Q: What does OFR2 give for an Ag1 In1(10-10) slab in P6/mmm (18.1 Å film)?
A: The N(E) within ~0.2 eV of EF is 0.406 states/eV per atom.

Q: What does r2SCAN+rVV10 give for a niobium-on-tantalum substitution (NbTa) (8-fold site) in Al1 Ru4 Ta3 in R-3m (1 in 12)?
A: The N(E) within ~0.4 eV of EF is 0.739 states/eV per atom.

Q: What does DFT-PBEsol give for an Al1 Mo1 Ti2(110) slab in P4/mmm (11.4 Å film)?
A: The surface energy γ is 2.3 J m-2.

Task: estimate the DFT-HSE06 result for Bi3 Co1 Mn2 S6 in C2/m (remark: doubtful).
Answer: mixing enthalpy with respect to R-3m MnBiS2 and R-3m CoBiS2 15.90 meV/atom

Q: What does DFT-PBEsol give for a Ca1 Sc2 Zn9(100) slab in C2/m (12.8 Å film)?
A: The N(E) within ~0.2 eV of EF is 0.620 states/eV per atom.

Task: estimate the HSE03 result for a bismuth-on-tin substitution (BiSn) (next to 3 Cu and 3 Ni) in Au1 Cu1 Ni2 Sn4 in P-3m1 (1 in 16).
Answer: N(E) within ~0.4 eV of EF 0.344 states/eV per atom

Task: estimate the PET-OMAD-S (machine-learned potential) result for Cd4SeTe2S in Pm.
Answer: bulk elastic modulus 46 GPa

Q: What does SCAN+rVV10 give for an Au3 In1 Sn3(10-11) slab in R-3 (13.1 Å film) (remark: doubtful: it includes the strain energy of another functional's geometry)?
A: The surface energy γ is 0.5 J m-2.

Q: What does DFT-PBEsol give for Al2 C2 Ta3 Zr1 in P3m1?
A: The softest optical mode frequency at q = 0 (negative if unstable) is 65.08 cm⁻¹.

Q: What does HSE12 give for α-NdB3O6?
A: The highest spin moment of any atom is 2.904 μB.

Task: estimate the r2SCAN+rVV10 result for CoSeCl in C2/m.
Answer: a 12.55 Å, cell length b 3.341 Å, lattice parameter c 6.000 Å, ρ 5.090 g/cm3, mean nearest-neighbour (NN) spacing 2.324 Å and mean Cl–neighbor distance (3 nearest neighbors) 2.356 Å

Task: estimate the DFT (LDA) result for a neutral phosphorus monovacancy (VP) in As1 Be1 Ge1 P1 in I212121 (64-atom cell).
Answer: calculated widest DOS gap near the Fermi level EF 0.279 eV and calculated energy gap between occupied and unoccupied states 0.000 eV

Task: estimate the HSE12s result for a Pd2 Se6 Te1(11-20) slab in P-31m (10.1 Å film).
Answer: calculated min. direct gap 1.092 eV

Q: What does PET-OMat-S (machine-learned potential) give for a tungsten-on-hafnium substitution (WHf) (site 1 of 2) in Ca1 Hf4 S8 in R-3m (1 in 8)?
A: The substitution energy is 3.6 eV.

Task: estimate the rMS-RPBEl result for the (10-10) surface of PbSnSSe in R-3m (4.8 Å film) (remark: doubtful: a label or description may not fit the structure that was computed).
Answer: EA 3.9 eV

Q: What does DFT-PBEsol give for a Mg2 Si1 Zn1(010) slab in Amm2 (9.7 Å film)?
A: The work function φ is 4.2 eV.

Q: What does DFT (LDA) give for a nanosheet of Sb2 Se1 Te2?
A: The calculated widest DOS gap near the Fermi level EF is 0.521 eV and the calculated energy gap between occupied and unoccupied states is 0.521 eV.

Q: What does TPSS give for As1 P1 Rh1 in P21/c (remark: doubtful)?
A: The electron band mass is 1.67 m₀.

Q: What does DFT-r2SCAN give for the (010) surface of Sr4O3F2 in C2/m (5.4 Å film)?
A: The mean nearest-neighbour (NN) spacing is 2.350 Å, the film thickness measured between the outermost atomic centers is 3.698 Å and the minimum distance between any two atoms is 2.223 Å.

Q: What does PET-OMAD-S (machine-learned potential) give for an indium-on-zinc substitution (InZn) (next to 1 Pd and 9 Zn) in La1 Pd1 Zn11 in P-1 (1 in 22)?
A: The substitution energy is 0.2 eV.

Q: What does DFT-HSE06 give for a Ga1 O4 Ta1(010) slab in Pbcn (17.4 Å film)?
A: The surface energy γ is 1.1 J m-2.

Task: estimate the PET-OMat-S (machine-learned potential) result for a neutral Na vacancy in NaMg2AlS4 in I-42m (64-atom cell, from the pure elements).
Answer: ΔEf 2.3 eV

Q: What does DFT-HSE06 give for Ag2 Hg1 S3 Si1 Te1 in Cm?
A: The calculated min. direct gap is 1.394 eV.

Task: estimate the MACE-MPA-0 (machine-learned potential) result for a B4 Pr1(100) slab in P4/mbm (7.1 Å film).
Answer: surface energy γ 1.9 J m-2

Task: estimate the PET-MAD-S 1.6 (machine-learned potential) result for Ag1 Cu3 Pb2 Te6 in P1.
Answer: polycrystalline shear modulus in the Voigt-Reuss-Hill approximation 10.39 GPa, E_VRH 28.86 GPa, frequency of the highest optical mode at Γ in the computed cell 177.9 cm⁻¹, mixing enthalpy with respect to Imm2 Cu2PbTe3 and Imm2 Ag2PbTe3 1.046 meV/atom, νH 0.389 and polycrystalline longitudinal sound velocity 2.950 km s⁻¹

Task: estimate the DFT (LDA) result for a Cr1 Mn1 Ti1 V1(110) slab in F-43m (6.2 Å film) (remark: doubtful).
Answer: N(E) within ~0.2 eV of EF 1.598 states/eV per atom, spin polarisation near the Fermi level -0.41 % and highest spin moment of any atom 1.236 μB

Q: What does DFT-r2SCAN give for an Ag3 Au2 Zn6(100) slab in C2/m (18.7 Å film)?
A: The calculated energy band gap is 0.0 eV.

Task: estimate the BEEF-vdW result for the (010) surface of LaCo2Zn5 in Immm (10.8 Å film) (remark: doubtful: it includes the strain energy of another functional's geometry).
Answer: surface energy γ 1.1 J m-2

Q: What does N12 give for a neutral iridium monovacancy (VIr) in Ir1 Rh1 Ta1 in P63/mmc (36-atom cell)?
A: The N(E) within ~0.4 eV of EF is 0.614 states/eV per atom.

Q: What does DFT-r2SCAN give for a neutral nitrogen monovacancy (VN) (next to 1 Ga and 3 In) in ordered Sc0.2In0.6Ga0.2N in R3m (30-atom cell)?
A: The average outward breathing displacement of the defect's nearest neighbours is -0.046 Å and the largest atomic shift in the host crystal is 0.179 Å.

Task: estimate the DFT-r2SCAN result for the neutral silver self-interstitial (Ag_i) in Ag2 Au10 Ca1 in P-1 (26-atom cell).
Answer: N(E) within ~0.4 eV of EF 0.264 states/eV per atom

Task: estimate the MACE-MPA-0 (machine-learned potential) result for Cu4 Pd1 Pt5 in P4/mmm.
Answer: softest optical mode frequency at q = 0 (negative if unstable) 40.64 cm⁻¹